Calculated properties

Task: estimate the HSE06 result for Na2AgAuTe2 (P-6m2).
Answer: theoretical band gap 0.00 eV

Task: estimate the PET-MAD-S 1.6 (machine-learned potential) result for GaZnTi (P63/mmc).
Answer: bulk modulus 101 GPa

Q: What does r2SCAN give for a neutral selenium-site vacancy (v_{Se}) (6-fold site) in VMn3Ag3Se8 (R-3m) (30-atom cell)?
A: The mean outward shift of the defect site's first shell of neighbours is -0.027 Å and the largest shift of a host atom is 0.272 Å.

Task: estimate the HSE06 result for a (1 1 0)-oriented surface of AlSc2Y (P4mm) (4.7 Å film).
Answer: density of states within about 0.2 eV of the Fermi level 0.896 states/eV per atom

Task: estimate the PBEsol result for La2Rh2In3 (C2/m).
Answer: density of states within about 0.4 eV of the Fermi level 0.639 states/eV per atom

Task: estimate the vdW-DF3-opt2 result for Sn substituting for Te in stannite Cu2HgSiTe4 (I-42m) (1 in 16) (remark: doubtful: it includes the strain energy of another functional's geometry).
Answer: substitution energy 1.05 eV

Task: estimate the PBEsol result for ZnMg4CdO6 (Cm).
Answer: volume 12.5 Å³/atom

Task: estimate the HSE06 result for chlorine at the sulfur position (Cl_{S}) (site 1 of 3) in Hf3Sr2S8 (C2/m) (1 in 16).
Answer: theoretical widest gap near the Fermi level 2.580 eV and theoretical gap between filled and empty levels 0.000 eV

Task: estimate the r2SCAN+rVV10 result for a two-dimensional structure of ordered ScSBr0.5I0.5 (Pmm2) (1 layer) (remark: doubtful: it includes the strain energy of another functional's geometry).
Answer: energy of formation -2.10 eV/atom

Q: What does MACE-MPA-0 (machine-learned potential) give for a (11-20)-oriented surface of CrMo2VN4 (P-6m2) (5.5 Å film)?
A: The surface energy is 1.92 J/m2.

Q: What does vdW-DF-C09 give for a (1 1 0)-oriented surface of RuO2 (C2/m) (9.0 Å film)?
A: The surface energy is 2.11 J/m2.

Task: estimate the r2SCAN result for zinc at the gold position (Zn_{Au}) in Sn4AuNi2 (R-3m) (1 in 4) (remark: doubtful).
Answer: substitution energy 0.39 eV